Calculated properties

A surface O atom (bonded to Si, and to Si of the adsorbate; 0.3 Å below the adsorbate-free surface's top heavy atom) beside the adsorbed product of the step O-SiMe3* + O3 → O-SiMe2(OOOMe)* (earlier: SiMe3(NMe2) binds at O-H and loses NMe2 as HNMe2) on α-cristobalite SiO₂(101) surface with 4.9 single silanol groups per nm² (adsorption density 0.61 nm⁻²) was studied in r2SCAN on r2SCAN+rVV10 geometries (remark: the product may have lower forms), where its Bader charge of O (ground state) equals -1.63 e and its Bader charge of O (with the core hole, counting its charge) equals -0.92 e.